Calculated properties

We ran OFR2 on the Mg_Ti defect (site 3 of 3) in tetragonal Ti5Ir3 (No. 123) (site fraction 1/20) (remark: doubtful: it includes the strain energy of another functional's geometry) and found that its substitutional energy is 1.35 eV.